{"compound": "FrCdI3", "space_group": "C2/m", "system": "(001) surface, 12.2 Å film", "method": "mBEEF", "E_vac − E_CBM [eV]": 2.74}
{"compound": "CdHg2SeTe2(100) slab", "space_group": "Imm2, No. 44", "system": "9.0 Å thick", "method": "LDA", "E_vac − E_CBM [eV]": 4.57}
{"compound": "Ba2P7Br", "space_group": "P21/m", "system": "Ge substituting for P (site 5 of 5), 1 in 28", "method": "r²SCAN", "ΔE_sub [eV]": 1.41}
{"compound": "AsFeSb", "space_group": "P2/m, No. 10", "method": "GGA-PBEsol", "theoretical electronic band gap [eV]": 0.00}
{"compound": "Pb8SSe3Te4", "space_group": "R-3m", "system": "Bi substituting for Te (site 1 of 2), 1 in 8", "method": "GGA-PBEsol", "theoretical largest Eg near the Fermi energy [eV]": 0.227, "theoretical occupied-unoccupied gap [eV]": 0.000}
{"compound": "Al3Fe2Ir(110) slab", "space_group": "P4/mmm, No. 123", "system": "4.1 Å thick", "method": "GGA-PBEsol", "mean nearest-neighbour distance [Å]": 2.496, "extent of the slab's atomic coordinates along the surface normal [Å]": 2.812, "shortest interatomic distance [Å]": 2.492}
{"compound": "KO4Pt2Rb(010) slab", "space_group": "Amm2, No. 38", "system": "11.8 Å thick", "method": "r²SCAN", "DOS within ~0.2 eV of EF [states/eV per atom]": 0.527}
{"compound": "BiGaHRb", "space_group": "P3m1, No. 156", "method": "GGA-PBEsol", "G_Hill [GPa]": 13.59, "VRH-averaged elastic modulus E [GPa]": 34.07, "C11 [GPa]": 59.76, "C12 [GPa]": 20.64, "C13 [GPa]": 11.12}
{"compound": "ClGa4La3", "space_group": "I4/mcm, No. 140", "system": "In_Ga center, 1/16 substitution", "method": "HSE", "ΔE_sub [eV]": 0.34}
{"compound": "MgRh2", "space_group": "P6_3/mmc, No. 194", "method": "r²SCAN", "formation energy per atom [eV per atom]": -0.31}
{"compound": "KNa2SbCl6", "space_group": "R3", "system": "neutral Cl interstitial, 30-atom cell, from the pure elements", "method": "PET-OMat-S (machine-learned potential)", "formation enthalpy [eV]": 0.24}
{"compound": "MgNi5Te6", "space_group": "P-31m, No. 162", "method": "MVS", "DOS within ~0.4 eV of EF [states/eV per atom]": 0.623}
{"compound": "H2Ra2Te", "space_group": "I4/mmm, No. 139", "method": "PET-MAD-S 1.6 (machine-learned potential)", "G_Hill [GPa]": 11.74, "VRH-averaged elastic modulus E [GPa]": 31.09, "Voigt-Reuss-Hill Poisson ratio ν_VRH": 0.324, "polycrystalline longitudinal sound velocity [km s⁻¹]": 2.680, "polycrystalline shear wave velocity [km s⁻¹]": 1.367, "Debye temperature ΘD from the average sound velocity [K]": 145.6}
{"compound": "NbSe8Zn7", "space_group": "Cm, No. 8", "system": "close dopant pair", "method": "GGA-PBEsol", "remark": "doubtful: the cells may be in different spin or electronic states, so their differences needn't come from the stated change", "energy change ΔE on forming the pair from isolated defects [eV]": -0.728}
{"compound": "Al3P2As", "space_group": "P3m1", "system": "neutral Al-on-P antisite (site 1 of 2), 24-atom cell", "method": "PBEsol+D3(BJ)", "theoretical occupied-unoccupied gap [eV]": 0.000}
{"compound": "B2 AuSc", "system": "Hf_Sc center, 1/16 substitution", "method": "GGA-PBEsol", "ΔE_sub [eV]": 0.77}
{"compound": "HfTaS2Se2", "space_group": "C2/m", "method": "r²SCAN+D3(BJ)", "length of lattice vector a [Å]": 13.58, "cell length b [Å]": 3.532, "unit cell dimension c [Å]": 6.155}
{"compound": "Ga3VZn3", "space_group": "R-3m, No. 166", "system": "Li_Zn center, 1/12 substitution", "method": "HISS+SOC", "DOS within ~0.4 eV of EF [states/eV per atom]": 0.208}
{"compound": "Cs2F6FeRb", "space_group": "Fm-3m, No. 225", "system": "Mn_Fe center, 1/4 substitution", "method": "GGA-PBEsol", "ΔE_sub [eV]": -0.88}
{"compound": "Ge2HfO8Sn", "space_group": "Pm, No. 6", "system": "F_O center (site 6 of 8), 1/32 substitution", "method": "SevenNet-0 (machine-learned potential)", "ΔE_sub [eV]": -0.36}
{"compound": "CaZnPb", "system": "(10-10) film, about 12 Å thick, with Hg for the outermost Zn", "method": "mBEEF", "work function φ [eV]": 4.44}
{"compound": "AuKO2(100) slab", "space_group": "Cmcm, No. 63", "system": "10.8 Å thick", "method": "r²SCAN+D4", "theoretical electronic band gap [eV]": 1.22}
{"compound": "ordered Ta7Si0.5Ge0.5", "space_group": "Cmmm, No. 65", "method": "r²SCAN+rVV10", "DOS within ~0.4 eV of EF [states/eV per atom]": 0.891}
{"compound": "TaMoN2", "space_group": "P-3m1", "system": "(11-20) surface, 4.3 Å film", "method": "r²SCAN", "work function φ [eV]": 3.92}
{"compound": "CuInTe2(100) slab", "space_group": "Pmn2_1, No. 31", "system": "4.4 Å thick", "experimental value": "bulk CuInTe2 (chalcopyrite, I-42d): band gap = 0.95 eV (298 K)", "method": "GW (G0W0@PBE)", "theoretical smallest valence-to-conduction band gap at the same k-point [eV]": 1.779}
{"compound": "AlAuY", "space_group": "Pnma, No. 62", "system": "Cd_Au center, 1/8 substitution", "method": "MS0", "DOS within ~0.4 eV of EF [states/eV per atom]": 0.484}
{"compound": "Co4In3Ru", "space_group": "P4/mmm, No. 123", "method": "PET-OMat-S (machine-learned potential)", "atomic volume [Å^3/atom]": 14.7}
{"compound": "CoHfO8Sr4", "space_group": "Cmmm, No. 65", "system": "neutral O_i center, 28 atoms/cell", "method": "AK13", "cell spin magnetic moment [μ_B]": 2, "highest spin magnetic moment among all atomic sites [μ_B]": 0.894}
{"compound": "Cu3AgHf2P4", "space_group": "Cm", "method": "PET-OMat-S (machine-learned potential)", "polycrystalline shear wave velocity [km s⁻¹]": 2.533, "Debye temperature ΘD from the average sound velocity [K]": 333.6}
{"compound": "In2Pd9Y", "space_group": "P4/mmm, No. 123", "system": "Ag_Pd center (site 4 of 4), 1/18 substitution", "method": "GGA-PBEsol", "ΔE_sub [eV]": 0.19}
{"compound": "As2CuK2Rb3", "space_group": "R-3m, No. 166", "method": "GGA-PBEsol", "atomic volume [Å^3/atom]": 31.9}
{"compound": "S3Sc6Se2", "space_group": "C2/m, No. 12", "system": "Cl_S center (site 2 of 2), 1/9 substitution", "method": "optB88-vdW", "remark": "doubtful: it includes the strain energy of another functional's geometry", "ΔE_sub [eV]": 1.69}